Cs4USe5 (space group I4) (at 300 K) was studied in r2SCAN+rVV10, where its frequency below which heat is carried (50%) equals 19 cm-1 and its frequency below which heat is carried (90%) equals 53 cm-1.

Within r2SCAN+SOC, hole transport in minyulite (KAl₂(PO₄)₂F·4H₂O) (remark: The holes are so heavy that they may hop rather than move in bands, which the calculation assumes) is found to have a Seebeck coefficient at 600 K (doping 1e+18 per cm³) of 835 μV/K, a Seebeck coefficient at 600 K (doping 1e+19 per cm³) of 636 μV/K, a Seebeck coefficient at 600 K (doping 1e+20 per cm³) of 438 μV/K and a Seebeck coefficient at 600 K (doping 1e+21 per cm³) of 236 μV/K.

Ca₃Si₂As₄ (space group C2/c) (at 600 kelvin) was studied in r²SCAN, where its lattice thermal conductivity equals 2.3 W/(m K), its isotopically pure lattice thermal conductivity equals 2.3 W/(m K), its lattice thermal conductivity in 100 nm grains equals 1.7 W/(m K), its lattice thermal diffusivity equals 1.3 mm²/s, its isochoric heat capacity equals 1.68 MJ/(m³ K) and its heat capacity weighted anharmonic linewidth percent of frequency equals 2.3.

Within r²SCAN, Sr₂Hf₃O₈ (space group C2/m) (at 300 kelvin) is found to have a lattice thermal conductivity of 7.0 W/(m K), an isotopically pure lattice thermal conductivity of 7.0 W/(m K), a lattice thermal conductivity in 100 nm grains of 3.9 W/(m K), a lattice thermal diffusivity of 3.2 mm²/s, an isochoric heat capacity of 2.17 MJ/(m³ K) and a heat capacity weighted anharmonic linewidth percent of frequency of 1.9.